Simulation summary

| Compound | Case | Method | Remark | Activation barrier relative to the adsorbed reactant [eV] |
|---|---|---|---|---|
| reaction SiH3CH3* → CH3* + SiH3* on Si-terminated MnP-type RhSi(011) (axes b < a < c) precovered with 10.1 F per nm² | simulation cell of 1.58 nm² in the surface plane | RPBE//rev-vdW-DF2 | the surface itself rearranges; the layer rearranges into a lower form than its reference; the layer has a lower arrangement that the search missed; the saddle has no imaginary mode on a rigid slab; counts from the reactant's rearranged layer; the top may be too high, as its layer is in a higher form than the reactant's; may include a further rebuilding of the surface; the reactant is unbound in this method, so this means little | 1.97 |